First-principles data

α-cristobalite SiO2(101) with single silanols (one OH per surface Si) at 4.9 per nm², reaction O-H* + CrCp2 → O-Cr(C5H5)* + CpH (first ligand exchange), cell cross-section 1.63 nm² parallel to the surface by RPBE//r2SCAN+rVV10 (remark: r2SCAN+rVV10 missed its lab check on barriers; a spin crossing wasn't calculated; the path ends above the lowest product, and the step's own rise may be far lower) → overall activation energy, largest rise from any state to a later one, with desorption included 1.41 eV
α-AlF3(01-12) at the hexacoordinated surface site, ligand transfer F* + Ga(CH3)3 → CH3* + GaF(CH3)2, which hands CH3 to a top Al atom (originally bonded to 6 F), simulation cell with a 1.92 nm² cross-section parallel to the surface by rev-vdW-DF2//r2SCAN+rVV10 (remark: r2SCAN+rVV10 missed its lab check on barriers; a higher saddle may lie on the way; a more strongly bound state lies off this path; the barrier may be largely the molecule's release from another site; the saddle may be that of another motion) → overall energy barrier, desorption included (largest energy rise from any state to any later state) 2.03 eV